Crystal & Case & Method & Remark & Result \\
\hline
Si substituting for Ru at the coincidence interface of RuAl(110) with Ta-terminated WC-type TaN(0001) & one solute atom per 1.51 nm², matched at 6:10 surface cells, rotated by 24.7°, TaN strained by 1.6% and -0.5% & PBEsol & not checked against measurements; an idealized interface, with no sites tried inside the TaN; a lower, rearranged form isn't counted & segregation energy at the most stable site, relative to a substitutional site in bulk RuAl (negative = favorable segregation) -0.27 eV \\
Co on the Ru sublattice at the Σ9 (221)[1-10] symmetric tilt GB of CsCl-ordered RuAl & Ru substitutional site, 1.3 Å off the boundary plane, 1 solute/0.80 nm² & r²SCAN & not checked against measurements & impurity segregation energy with respect to a substitutional lattice site in bulk RuAl (negative if bound) -0.08 eV \\